Calculated properties

[r2SCAN] Nb₁₄S₅ in Pnma, interstitial hydrogen atom: interstitial hydrogen binding energy = 0.28 eV, relaxation volume of one H interstitial = 1.6 Å3, difference in total cell magnetic moment (with minus without one interstitial H atom) = 0.00 Bohr magnetons
[r2SCAN] SrSeO4 in I41/a: calculated density = 4.59 g/cm³, E_hull (compound itself excluded from the hull) = 9 meV/atom, E_coh = 4.46 eV per atom; vs expt.: SrSeO4 (orthorhombic): density 4.23 g/cm³
[r2SCAN+rVV10] Ca₃TeO₆ (tricalcium tellurate) in R-3: E_form = -2.69 eV per atom
[PBEsol] B1 lanthanum monotelluride: net magnetization = 0.00 Bohr magnetons per atom
[HSE06] CsLaW₂O₈ (cesium lanthanum double tungstate) in C2/c: theoretical smallest direct gap = 5.42 eV, calculated density = 7.16 g/cm³, E_hull (compound itself excluded from the hull) = -13 meV/atom
[r2SCAN+rVV10] Ca3SnSe4 in R-3m, (0001) surface: ionisation energy = 5.20 eV
[r2SCAN] W₂₆Ge in Im-3m, spin polarisation off: E_form = 0.04 eV per atom
[r2SCAN+rVV10] Na₆LiBa₂(20-21) slab in P-3m1: E_vac − EF = 2.72 eV
[PBEsol] In₃Te₂Se₂(0001) slab in R-3m: specific surface energy = 0.06 J/m^2
[HSE06] CsBi₂Br₇ in P-1: theoretical band gap Eg = 3.67 eV
[LDA] HfTi₅N₅ in C2/m: theoretical band gap Eg = 0.00 eV
[r2SCAN] AgCd₂AlS₄(110) slab in Pmn2₁, against: CdS: ionisation energy I at the semilocal level = 6.31 eV, CBM depth below vacuum (semi-local functional) = 4.32 eV